ωB97M-V/C-PCM//B3LYP-D4 with no outer waters and a literature proton hydration energy gives the aqueous equilibrium [CoCl(H2O)5]²⁺ ⇌ [CoCl(OH)(H2O)4]⁺ + H⁺ (remark: the same calculation in ωB97M-V/SMD missed its lab check; a closed shell was kept, though an open one is lower; a species may have a lower form) a pKa at 25 °C of -8.6.
r²SCAN-D4/SMD//B3LYP-D4 with 12 explicit outer waters gives [Zn(H$_{3}$SiO$_{4}$)(H$_{2}$O)$_{5}$]⁺(aq) = [Zn(H$_{3}$SiO$_{4}$)(OH)(H$_{2}$O)$_{4}$](aq) + H⁺(aq) (ligand, in any protonation state: silicate) (remark: the same calculation in ωB97M-V/SMD missed its lab check; the method's mean absolute error on like measurements is 2.6 log units) a pKa at 25 °C of 6.4.
r²SCAN-D4/SMD//B3LYP-D4 with 12 explicit outer waters predicts that the aqueous equilibrium [AuCl(H2O)3]²⁺ ⇌ [AuCl(OH)(H2O)2]⁺ + H⁺ (remark: the same calculation in ωB97M-V/SMD missed its lab check; the method's mean absolute error on like measurements is 2.6 log units) has a pKa at 25 °C of -3.2.
ωB97M-V/C-PCM//B3LYP-D4 with no outer waters and a literature proton hydration energy gives the formation of neutral [BiF$_{2}$(OH)(H$_{2}$O)$_{2}$] from [BiF$_{2}$(H$_{2}$O)$_{5}$]⁺ in aqueous solution with release of H⁺ and 2 H$_{2}$O (remark: the same calculation in ωB97M-V/SMD missed its lab check) a pKa at 25 °C of -1.7.
ωB97M-V/SMD//B3LYP-D4 with no outer waters and a literature proton hydration energy gives [GaCl(H$_{2}$O)$_{5}$]2+ = [GaCl(OH)(H$_{2}$O)$_{4}$]+ + H+ (aqueous) (remark: this method missed its lab check; the method's mean absolute error on like measurements is 4.1 log units) a pKa at 25 °C of -2.4 and a standard Gibbs energy of reaction at 25 °C of -13.9 kJ/mol.
r²SCAN-D4/SMD//B3LYP-D4 with 12 explicit outer waters predicts that the aqueous acid–base equilibrium [Ge(C$_{6}$H$_{4}$O$_{2}$)(OH)$_{2}$(H$_{2}$O)] ⇌ H⁺ + [Ge(C$_{6}$H$_{4}$O$_{2}$)(OH)$_{3}$]⁻ (ligand, in any protonation state: catecholate) (remark: the same calculation in ωB97M-V/SMD missed its lab check; the method's mean absolute error on like measurements is 2.6 log units) has a pKa at 25 °C of 1.2.
ωB97M-V/SMD//B3LYP-D4 with 12 explicit outer waters predicts that [Co(H$_{2}$PO$_{4}$)(H$_{2}$O)$_{5}$]⁺(aq) = [Co(HPO$_{4}$)(H$_{2}$O)$_{5}$](aq) + H⁺(aq) (ligand, in any protonation state: phosphate) (remark: this method missed its lab check; the method's mean absolute error on like measurements is 1.6 log units) has a pKa at 25 °C of 3.2 and a standard Gibbs energy of reaction at 25 °C of 18.5 kJ/mol.
r²SCAN-D4/SMD//B3LYP-D4 with no outer waters and a literature proton hydration energy predicts that the formation of neutral [VO(OH)$_{3}$] from [VO$_{2}$(H$_{2}$O)$_{4}$]⁺ in aqueous solution with release of H⁺ and 2 H$_{2}$O (remark: the same calculation in ωB97M-V/SMD missed its lab check; the method's mean absolute error on like measurements is 4.0 log units) has a pKa at 25 °C of -10.1.
ωB97M-V/C-PCM//B3LYP-D4 with no outer waters and a literature proton hydration energy predicts that the aqueous acid–base equilibrium [Zn(SO$_{4}$)(H$_{2}$O)$_{5}$] ⇌ H⁺ + [Zn(SO$_{4}$)(OH)(H$_{2}$O)$_{4}$]⁻ (ligand, in any protonation state: sulfate) (remark: the same calculation in ωB97M-V/SMD missed its lab check) has a pKa at 25 °C of 10.5.
ωB97M-V/SMD//B3LYP-D4 with 12 explicit outer waters plus a DLPNO-CCSD(T) correction found without them predicts that the loss of H⁺ from [VO(O$_{2}$)(OH)$_{2}$]⁻ to give [VO$_{2}$(O$_{2}$)(OH)]²⁻ in aqueous solution (ligand, in any protonation state: peroxide) (remark: the same calculation in ωB97M-V/SMD missed its lab check; the method's mean absolute error on like measurements is 1.9 log units; a large T1 diagnostic) has a pKa at 25 °C of 5.8.
r²SCAN-D4/SMD//B3LYP-D4 with no outer waters and a literature proton hydration energy predicts that [Au(OH)$_{2}$(H$_{2}$O)$_{2}$]⁺(aq) = [Au(OH)$_{3}$(H$_{2}$O)](aq) + H⁺(aq) (remark: the same calculation in ωB97M-V/SMD missed its lab check; the method's mean absolute error on like measurements is 4.0 log units) has a pKa at 25 °C of -2.7.
PBE0-D3(BJ)/SMD//B3LYP-D4 with no outer waters and a literature proton hydration energy predicts that the aqueous equilibrium [GaF3(H2O)3] ⇌ [GaF3(OH)(H2O)2]⁻ + H⁺ (remark: the same calculation in ωB97M-V/SMD missed its lab check; the method's mean absolute error on like measurements is 4.1 log units) has a pKa at 25 °C of 8.7.